DFT results

monoclinic hafnia, Hᵢ–Ba_{Hf} center, total spin moment of 1 μB in the -2 charge state and 0 μB in the -3 charge state / DD-r2SCAN (remark: one charge is never the lowest (negative U); such values missed their lab check) / PL FWHM (0 K, electron capture, initial charge -2): 0.67 eV